First-principles data

revPBE run on Sb₂Te₂Se, 2D form finished: calculated smallest valence-to-conduction band gap at the same k-point = 0.965 eV
r2SCAN meta-GGA run on magnesium monoxide (remark: doubtful: it includes the strain energy of another functional's geometry) finished: ΔEf = -2.96 eV per atom [experimental value: formation enthalpy = -3.118 eV/atom (298 K, microcrystal)]
r2SCAN meta-GGA run on 8H-zinc(II) sulfide, biaxially strained by +1.2% in the (0001) plane finished: average electron effective mass = 0.19 m0 [experimental value: unstrained ZnS (phase not stated): electron mass = 0.28 m_e (at Γ)]
DFT (PBEsol) run on Ta₂VN₃ in P6̄, No. 174 finished: average volume per atom = 10.5 A^3/atom
DFT (PBEsol) run on LiTiWO₅ in Amm2, No. 38 finished: average volume per atom = 11.6 A^3/atom
DFT (PBEsol) run on CsCl-type rhodium aluminide, at 6 GPa (remark: without LO-TO splitting) finished: top zone-centre optical mode = 303 cm⁻¹
MACE-MPA-0 (machine-learned potential) run on TmSc in P6̄m2, No. 187 finished: Voigt–Reuss–Hill shear modulus = 27.88 GPa, Hill Young's modulus EH = 69.05 GPa, c11 = 80.29 GPa, c12 = 27.55 GPa, c13 = 25.52 GPa, c33 = 78.45 GPa
AM05 run on rock-salt sodium iodide, biaxially strained by -0.5% in the (111) plane finished: direction-averaged hole mass mh (harmonic mean) = 0.797 m0, strain-induced change in total energy = 0.277 meV per atom, average of the two in-plane principal stresses (tension taken as positive) = -0.126 GPa